Task: estimate the PBEsol ΔSCF on r2SCAN geometries result for a P-on-O substitution in InGaZnO4 (space group P2/m, monoclinic) (Ga and Zn ordered in rows, charge -1, on the O site with 1 Zn at 1.98 Å and 3 In at 2.15 to 2.17 Å, atom: In with 5 O at 2.09 to 2.32 Å and 1 P at 2.39 Å, 2.4 Å from the defect) (remark: such values missed their lab check, which had only other elements).
Answer: In 3d core-level shift relative to the same site in the perfect crystal -0.57 eV and In 3d core-level binding energy shift relative to the average over In sites in the perfect crystal -0.55 eV